1. one HCl molecule on free-standing monolayer h-BN with a ten-atom hole (two fused rings) whose 8 rim atoms each carry one H, the relaxed defect's two sides differ, and one is called the upper: RPBE-D3(0) on r2SCAN+rVV10 geometries (remark: r2SCAN+rVV10 missed its lab check on the few such cases measured) adsorption energy (in its physisorption well on the upper side, negative if bound) -0.271 eV, adsorption energy (in its physisorption well on the way out below, negative if bound) -0.294 eV
2. H-covered 2×2 AlN(0001) with adsorbed N adatoms, reaction GaCH3(g) → GaCH3* (adsorption of a growth species), surface supercell of 1.00 nm²: r2SCAN+rVV10 (remark: not checked against measurements; includes a rearrangement of the surface; other bonds change too) adsorption energy (negative values indicate binding) -1.99 eV
3. CO/SiO2 (single molecule on a pristine free-standing hexagonal bilayer): rev-vdW-DF2 on r2SCAN+rVV10 geometries (remark: r2SCAN+rVV10 missed its lab check on the few such cases measured) physisorption energy (negative if bound) -0.105 eV, E_ads at the in-pore minimum (free-gas reference, negative if exothermic) 0.092 eV
4. P adatom on the mixed Al/Ir-terminated IrAl(110) surface, P at its most stable site, 2.0 atoms/nm²: r2SCAN+rVV10 on rescaled rev-vdW-DF2 geometries (remark: the same calculation in rev-vdW-DF2 missed its lab check on pure metals) adsorption energy of P relative to gas-phase PH3 − 3/2 H2 (negative = exothermic) -1.09 eV